Computed values

| crystal | space group | system | theory | result |
|---|---|---|---|---|
| zinc-blende Sn0.5Ge0.5 | - | (110) face, 4.3 Å film, hydrogen-capped | PBEsol | electron affinity 3.39 eV |
| ordered Sn0.25Si0.25Ge0.5 | Pm | Sb_Ge center (site 4 of 6), 16.7% Sb | rSCAN | density of states within about 0.4 eV of the Fermi level 0.249 states/eV per atom |